Simulation summary

r2SCAN+rVV10 predicts that cubic Pd3Sn (110)/rhombohedral AlF3 (10-14) has a minimum interfacial distance of 2.32 angstrom and an interfacial dipole shift of -2.58 eV.